Simulation summary

According to PBEsol on r2SCAN geometries, Ca impurity in tantalum nitride (Ta₂N) (#162) (rich limits set by the pure elements or spontaneous vacancies, ignoring other compounds) (remark: the same calculation in r2SCAN missed its lab check) has a Q (V_Ta mechanism, equilibrium, Ta-rich, from the most stable site) of 6.44 eV and an equilibrium activation energy for diffusion by the Ta vacancy mechanism, relative to its most stable site (N-rich limit) of 4.86 eV.

According to PBEsol on r2SCAN geometries, La impurity in tantalum nitride (TaN) (#189) (rich limits set by the pure elements or spontaneous vacancies, ignoring other compounds) (remark: the same calculation in r2SCAN missed its lab check; may not be converged with the cell's size; this route is in doubt) has a Q (V_Ta mechanism, equilibrium, Ta-rich, from the most stable site) of 7.84 eV and an equilibrium activation energy for diffusion by the Ta vacancy mechanism, relative to its most stable site (N-rich limit) of 5.15 eV.

According to RPBE on r2SCAN geometries, Y impurity in tantalum carbide (Ta₂C) (#164) (rich limits set by the pure elements or spontaneous vacancies, ignoring other compounds) (remark: the same calculation in r2SCAN missed its lab check) has a Q (V_Ta mechanism, equilibrium, Ta-rich, from the most stable site) of 8.13 eV and an equilibrium activation energy for diffusion by the Ta vacancy mechanism, relative to its most stable site (C-rich limit) of 7.14 eV.